Calculated properties

We ran r²SCAN on VZnC (space group C2/m) and found that its highest magnetic moment on any atom is 0.19 μ_B, its saturation magnetization is 0.00 T and its absolute DOS spin polarization at E$_F$ is 1 %.

We ran r2SCAN+U on FeMoO3 (space group P63/mmc) and found that its highest magnetic moment on any atom is 3.78 μ_B, its saturation magnetization is 0.00 T and its E(lowest non-FM order) − E(FM) is -162 meV per magnetic atom.